gaseous RhCp(CO), name: carbonyl(cyclopentadienyl)rhodium / ωB97M-V//ωB97X-D3(BJ) (remark: a ground state's spin is unsure) / ground-state spin multiplicity 1